{"compound": "PtSSe/SnS2 heterobilayer (PtSSe on top, Se-Pt-S from the bottom) with the top layer slid 5/6 of the long cell diagonal from AbC CbA stacking", "system": "commensurate cell strained to a common lattice, A/B/C lettering from the lowest plane up, upper case for anions, AbC AcB at a shift of 1/3", "method": "r²SCAN+rVV10", "remark": "not checked against measurements", "energy referenced to the AbC AcB stacking order [meV per unit cell]": 51.28, "interlayer spacing d (between the facing atomic planes) [Å]": 3.528, "electrostatic potential offset between vacuum plateaus (top minus bottom) [mV]": -788.4}
{"compound": "antiparallel bilayer of CdI2-type ZnBr2 on PtSe2 midway between AbC AcB and AbC BaC stacking", "system": "bottom-up stacking notation, uppercase anions, strained into a commensurate 1×1 cell", "method": "LDA", "remark": "not checked against measurements", "energy referenced to the AbC AcB stacking order [meV per unit cell]": 10.64, "interlayer spacing d (between the facing atomic planes) [Å]": 3.175, "electrostatic potential offset between vacuum plateaus (top minus bottom) [mV]": 200.9}